Calculated properties

At the G0W0@ωB97X-D3(BJ)//ωB97X-D3(BJ) level, gaseous HfCpF2 (name: (cyclopentadienyl)difluorohafnium) (remark: not checked against measurements) shows a binding energy of occupied level 13 (counted from the highest, with levels of like energy grouped) of 15.0 eV, a binding energy of occupied level 14 (counted from the highest, with levels of like energy grouped) of 18.2 eV, a binding energy of occupied level 15 (counted from the highest, with levels of like energy grouped) of 18.6 eV, a binding energy of occupied level 16 (counted from the highest, with levels of like energy grouped) of 23.2 eV, a binding energy of occupied level 17 (counted from the highest, with levels of like energy grouped) of 27.6 eV and a binding energy of occupied level 18 (counted from the highest, with levels of like energy grouped) of 34.6 eV.
According to LAK ΔSCF on r2SCAN geometries, a metal with a share of the trapped electrons at interstitial H (charge -1; with two electrons trapped on metals) in non-crystalline In-Zn oxide of metal composition In:Zn = 2:1 (remark: not checked against measurements; a learned potential made the glass; most sites may ionize in a larger cell; some sites aren't minima in HSE06; some sites include a lasting rearrangement of the glass; most sites are probably less stable than at charge +1) has a scatter (1σ) of the core-level Zn 2p binding-energy shift (over 6 sites where that is Zn) of 0.28 eV.